First-principles data

According to PBEsol on r²SCAN geometries, an isolated Co atom dissolved in low-density a-SiO2 (charge 0, mean over cells) (remark: not checked against measurements; the glass is a bond-switching model; an electronic state is unsure) has an Em for migration 10 Å away from the lowest-energy site of 1.72 eV.
According to HSE06 on r²SCAN geometries, an extra Ag atom in amorphous GeSe2 (charge +1, mean over cells) (remark: not checked against measurements; a learned potential made the glass; the guest binds to a flaw of the glass in some cells) has an Em for migration 10 Å away from the lowest-energy site of 0.65 eV.
At the DFT-r2SCAN level, an excess W atom in non-crystalline TiO2 (charge +6, mean over cells) (remark: not checked against measurements; a learned potential made the glass; a saddle is unconfirmed; a lower path may be missing) shows an Em for migration 10 Å away from the lowest-energy site of 4.82 eV.
At the PBEsol on r²SCAN geometries level, amorphous SiOₓ (x = 1.75) containing one interstitial Ni atom (charge 0, mean over cells) (remark: not checked against measurements; the glass is a bond-switching model) shows an Em for migration 10 Å away from the lowest-energy site of 2.26 eV.
According to DFT-r2SCAN, one W interstitial in carbon-doped oxide (SiCOH) with a methyl-to-Si ratio of 1/3 (charge 0, mean over cells) (remark: not checked against measurements; the glass is a bond-switching model; an electronic state is unsure; a saddle is unconfirmed; a lower path may be missing) has an Em for migration 10 Å away from the lowest-energy site of 3.65 eV.
According to r²SCAN+rVV10 on r²SCAN geometries, borosilicate glass (4 B : 15 Si) with a single Ir interstitial (charge 0, mean over cells) (remark: not checked against measurements; the glass is a bond-switching model) has an Em for migration 10 Å away from the lowest-energy site of 1.90 eV.
According to r²SCAN+rVV10 on r²SCAN geometries, one excess Al atom in hydrogenated a-Si with 10% H (charge +1, mean over cells) (remark: not checked against measurements; a learned potential made the glass; a saddle is unconfirmed; may be too low, as a lower state was found; a lower path may be missing) has an Em for migration 10 Å away from the lowest-energy site of 1.82 eV.
According to PBEsol on r²SCAN geometries, amorphous SiOₓ (x = 1.5) containing one interstitial Mo atom (charge 0, mean over cells) (remark: not checked against measurements; the glass is a bond-switching model; an electronic state is unsure) has an Em for migration 10 Å away from the lowest-energy site of 3.99 eV.
At the DD-PBE0 on r²SCAN geometries level, an extra Sn atom in hydrogenated amorphous carbon (a-C:H) with 36% H (charge 0, mean over cells) (remark: not checked against measurements; the glass is a bond-switching model; a lower path may be missing) shows an Em for migration 10 Å away from the lowest-energy site of 3.08 eV.
At the r²SCAN+rVV10 on r²SCAN geometries level, an excess K atom in non-crystalline CaMgSi2O6 (charge 0, mean over cells) (remark: not checked against measurements; a learned potential made the glass; charge or spin leaves the guest in some cells; a lower path may be missing) shows an Em for migration 10 Å away from the lowest-energy site of 2.12 eV.
At the DFT-r2SCAN level, an excess Ag atom in non-crystalline Zr2Al2O7 (charge 0, mean over cells) (remark: not checked against measurements; a learned potential made the glass; charge or spin leaves the guest in some cells) shows an Em for migration 10 Å away from the lowest-energy site of 2.44 eV.
At the DD-PBE0 on r²SCAN geometries level, an extra Co atom in amorphous GeSe (charge +1, mean over cells) (remark: not checked against measurements; a learned potential made the glass; charge or spin leaves the guest in some cells; an electronic state is unsure) shows an Em for migration 10 Å away from the lowest-energy site of 1.47 eV.
At the PBEsol on r²SCAN geometries level, an excess Rh atom in non-crystalline TiO2 (charge +3, mean over cells) (remark: not checked against measurements; a learned potential made the glass) shows an Em for migration 10 Å away from the lowest-energy site of 3.06 eV.